## sublimation Zn2(C6H19N4Si)2(Et)2(s) → Zn2(C6H19N4Si)2(Et)2(g) (C6H19N4Si has SMILES CN(C)[Si]([NH-])(N(C)C)N(C)C), molecular crystal, space group P21/c, Z = 2 in the primitive cell
PBE0-D4//rev-vdW-DF2 results
remark: the same calculation in rev-vdW-DF2 missed its lab check on differences between like compounds
static sublimation energy without vibrational contributions: 136.5 kJ mol⁻¹
ΔH_subl at 298 K (est., static energy less 2RT): 131.6 kJ mol⁻¹
D4 London dispersion contribution to the sublimation energy (no vibrations): 152.7 kJ mol⁻¹

## gaseous GeMe2(OH)2, name: dihydroxydimethylgermane
B2GP-PLYP-D3(BJ)//ωB97X-D3(BJ) results
remark: not checked against measurements
vertical ionisation energy (VIE): 10.52 eV
IE_ad: 9.53 eV